Calculated properties

| compound | space group | theory | result | measured |
|---|---|---|---|---|
| Ba2ZnPuO6 | Fm-3m | r²SCAN | net magnetic moment μ 0.00 μB per atom | - |
| roquesite (CuInS₂) | - | r2SCAN+rVV10 | density 4.81 g cm⁻³; E_compound − E_competing phases -33 meV atom⁻¹; atomization energy per atom 3.87 eV/atom | density 4.74 g/cm³ (chalcopyrite, 298 K) |